DFT results

PET-OMat-S (machine-learned potential) run on YLaC4 [Cmmm] finished: shear modulus (Hill average) = 26.63 GPa, Young's modulus (Hill average) = 73.41 GPa, Poisson's ratio (Hill average) = 0.378, longitudinal speed of sound in a polycrystal = 5.273 km/s, transverse speed of sound in a polycrystal = 2.332 km/s, elastic Debye temperature = 313.7 K
r2SCAN+D3(BJ)-ATM run on LuSr2PO6 [Fm-3m] finished: mean electronic relative permittivity = 3.818, long-wavelength refractive index (mean over directions) = 1.954, birefringence (extraordinary less ordinary index) = 0.000
mBEEF run on Mg6Sr2BaN6 [P-31m] finished: hole mass (harmonic mean over directions) = 0.582 m_e, energy of mixing from SrMg2N2 and BaMg2N2 in the P-3m1 structure = 9.954 meV/atom
r2SCAN meta-GGA run on NiCo4 [I4/m] finished: density of states within about 0.4 eV of the Fermi level = 0.892 states/eV per atom, spin polarisation near the Fermi level = -71.36 %, highest zone-centre vibration of the computed cell = 258.6 cm⁻¹, largest spin moment on one atom = 1.942 μB
vdW-DF3-opt1 run on GaAuMg4 [I422], on the lattice of Mg4CuGa finished: density of states within about 0.2 eV of the Fermi level = 0.384 states/eV per atom
HISS run on GaGe [Cm] finished: volume = 20.8 Å³/atom
r2SCAN meta-GGA run on MgLiNaCl4 [P2/m] finished: highest zone-centre vibration of the computed cell = 343.5 cm⁻¹, energy of mixing from Li2MgCl4 and Na2MgCl4 in the Cmmm structure = -0.862 meV/atom
HSE06 hybrid DFT run on AlInSc2N4 [P4mm] finished: lattice constant a = 3.162 Å, lattice constant c = 8.813 Å, density = 5.421 g/cm³, mean distance to the nearest neighbour = 2.124 Å